{"formula": "clean monoclinic ZrO2(-111)", "case": "ordered monolayer of the amine C18H39N (R-NH2 → RNH2*, R = octadecyl)", "xc": "optB88-vdW on rev-vdW-DF2 geometries", "remark": "this kind of calculation missed its lab check", "molecular surface concentration (2.25 or 4.51, whichever has the lower energy per molecule) [molecules/nm²]": 2.25}
{"formula": "gaseous SnF(NH2)2", "case": "name: diamidofluorotin", "xc": "ωB97M-V//ωB97X-D3(BJ)", "remark": "not checked against measurements", "IE_v [eV]": 8.47, "adiabatic ionization energy [eV]": 7.56, "VEA [eV]": 1.89, "adiabatic EA [eV]": 2.59, "anion vertical electron detachment energy (VEDE) [eV]": 3.20}
{"formula": "hydroxylated monoclinic HfO2(001) surface with a bridging OH density of 7.6 nm⁻²", "case": "reaction O-H* + (O)2HfCl2* → (O)3HfCl* + HCl (later ligand exchange; following O-H* + HfCl4 → O-HfCl3* + HCl and then O-H* + O-HfCl3* → (O)2HfCl2* + HCl; the grafted Hf is bonded to three O of the surface; one surface proton has also moved), surface cell area 1.06 nm²", "xc": "r2SCAN+rVV10", "remark": "may be largely strain", "d(Hf-O) of the new bond, product [Å]": 1.95}
{"formula": "single Re atom on a pristine graphene monolayer without a substrate", "xc": "r2SCAN+rVV10", "remark": "this method missed its lab check", "energy of the Re atom at its global minimum site, bulk Re as reference [eV]": 7.80, "formation energy of the pass-through transition state, referenced to bulk Re [eV]": 13.50}
{"formula": "reaction Ru(acac)3(g) + 24 O3(g) → Ru(s) + 15 CO2(g) + 21/2 H2(g) + 24 O2(g)", "case": "acac: acetylacetonate", "xc": "r2SCAN+rVV10//rev-vdW-DF2", "remark": "this method missed its lab check, putting depositions too far uphill", "ZPE-uncorrected reaction energy (electronic energies only) [eV]": -86.98, "Gibbs reaction energy at 200 °C, all gases at 1 bar each [eV]": -104.35, "Gibbs reaction energy at 300 °C, all gases at 1 bar each [eV]": -107.62, "Gibbs reaction energy at 400 °C, all gases at 1 bar each [eV]": -110.87}
{"formula": "V_O point defect at the 180° DW on (110) in o-Hf0.5Zr0.5O2 (Pca2_1)", "case": "with the tetragonal pattern reversed and the polar layers in register, cations ordered in planes that alternate along c, charge 0, defect at (0.25, 0.75, 0.25) of the non-polar parent's cell, 3-fold O site, one defect per 74 Å² of wall, wall moving with oxygen crossing the cation plane", "xc": "r2SCAN+rVV10", "remark": "not checked against measurements; depends on the cell's width", "E_b (wall step through the defect, easier direction) [eV]": 0.215, "energy barrier for the domain wall to step through the defect in the harder direction [eV]": 0.456, "overall energy barrier for the domain wall to pass the defect, easier direction [eV]": 0.538, "overall migration barrier of the domain wall past the defect in the harder direction [eV]": 0.549, "domain-wall motion barrier without the defect, for the same wall area [eV]": 0.245}
{"formula": "three-coordinated Si defect (2 × Si, 1 × O neighbors) near the interface of Si(001) with HfO2", "case": "0.6 Å into the Si from interface 2, the lower (001) face of Si against HfO2, total charge 0, reaction: Si-H + H′2 → Si-H′ + HH′", "xc": "HSE06 + transition-state theory with a kT/h prefactor", "remark": "one path at one site in one model; the products have a lower arrangement; this method missed its lab check", "log10(k_reverse [s⁻¹]) at 125 °C, incl. ZPE": -3.3, "log10(k_reverse [s⁻¹]) at 400 °C, incl. ZPE": 3.6}
{"formula": "a-TiO2 with an OH site density of 4.1 sites/nm²", "case": "reaction O-H* + MoO2Cl2 → O-MoO2Cl* + HCl at a full inhibitor layer of bis(dimethylamino)dimethylsilane (bound by SiMe2(NMe2)2 + H* → SiC4H12N* + C2H7N; 2.0 per nm²), 1.46 nm² surface unit cell, gas-phase pressure of 10 Pa", "xc": "transition-state theory on rev-vdW-DF2//r2SCAN+rVV10", "remark": "not checked against measurements; one patch of a glass that a learned potential made; with estimated vibrations", "activation energy of the reaction from the adsorbed state, from the local Arrhenius slope at 400 °C [eV]": 1.11, "log10[k(400 °C)/s⁻¹] for the adsorbed precursor state reacting": 4.9, "log10 of the rate constant of the reverse reaction in s⁻¹ at 400 °C": 10.2, "log10 of the reaction probability at 400 °C": -5.6}
{"formula": "RuAl(110) surface carrying 4.0 adsorbed nitrogen atoms per nm², with no adsorbates beforehand", "case": "reaction N(g) → N(surface), surface unit cell of 1.00 nm²", "xc": "rev-vdW-DF2//r2SCAN+rVV10", "remark": "r2SCAN+rVV10 missed its lab check; r2SCAN+rVV10's magnetism here may be an artefact", "average reaction energy from zero to this coverage [eV]": -5.94}
{"formula": "gas-phase silylation Rh(CH2CHCHCH2)Cp + SiH4 → Rh(CH2CHCHCH2)(SiH3) + CpH", "xc": "r2SCAN-D4//ωB97X-D3(BJ)", "remark": "not checked against measurements; the saddle lies below the separated products; part of the path wasn't followed, so the barrier may be higher; a far lower saddle may exist", "Δ‡H at 298 K (singlet PES, referenced to separated reactants) [kJ mol⁻¹]": 97.2}
{"formula": "Si0.5Ge0.5(100)-(2×1), with one H on each dimer atom, after adsorbing 2.4 HCl per nm²", "case": "1.23 nm² cell", "xc": "r2SCAN+rVV10", "remark": "a rebuilt layer, which a real surface needn't reach; one random arrangement of the alloy", "pre-modification mean Bader charge of surface Si that becomes bonded to 1 added H [e]": 0.85, "mean Bader charge of surface Si bonded to 1 added H, after modification [e]": 1.50, "⟨d⟩ before modification (intact back bonds to Ge and Si, surface Si receiving 1 added H) [Å]": 2.378, "average length of intact back bonds to Ge and Si after modification, for surface Si bonded to 1 added H [Å]": 2.370}
{"formula": "orthorhombic TaRhP (tantalum rhodium phosphide)", "sg": "Pnma", "case": "r2SCAN cell and atomic positions, with c > a > b", "xc": "LAK", "G/A (ballistic) across (001) [×10¹⁵ S/m²]": 0.494, "G/A (ballistic) across (100) [×10¹⁵ S/m²]": 0.469, "G/A (ballistic) across (010) [×10¹⁵ S/m²]": 0.472, "G/A (ballistic) across (110) [×10¹⁵ S/m²]": 0.462, "G/A (ballistic) across (101) [×10¹⁵ S/m²]": 0.471, "G/A (ballistic) across (011) [×10¹⁵ S/m²]": 0.481}
{"formula": "the reaction SiHCl* → SiCl* + H* on Co/Si-terminated CoSi2(110)", "xc": "rev-vdW-DF2", "length of the breaking Si-H bond in the transition state [Å]": 2.16, "ν‡ (magnitude of the imaginary frequency, fixed slab) [1/cm]": 113, "net QTAIM charge on the adsorbate in the transition state [e]": -0.09, "ZPE(TS) − ZPE(reactant state) [eV]": -0.07}
{"formula": "monoclinic indium gallium zinc oxide", "sg": "P2/m", "case": "substitutional rhenium on the gallium site, Ga and Zn ordered in rows, charge +4, atom: Zn with 4 O at 1.90 to 2.13 Å, 3.4 Å from the defect", "xc": "r²SCAN", "net Bader charge on Zn in the ground state [e]": 1.32, "defect-induced change in the Bader charge on zinc [e]": -0.01}
{"formula": "orthorhombic lutetium monosilicide", "sg": "Cmcm", "case": "lutetium antisite on the silicon site", "xc": "PBEsol + dilute-defect thermodynamics", "remark": "not checked against measurements", "low-temperature effective formation energy at exact stoichiometry [eV]": 4.57}
{"formula": "adsorbed MoF4 on Mo(321)", "xc": "rev-vdW-DF2", "remark": "some starts fell apart, so it may be short-lived", "change in zero-point energy upon adsorption [eV]": 0.05, "Bader net charge Q_ads [e]": -1.52, "adsorption-induced work function change at a coverage of one adsorbate per 1.11 nm² [eV]": 0.28, "highest-frequency harmonic mode of the adsorbate [1/cm]": 482}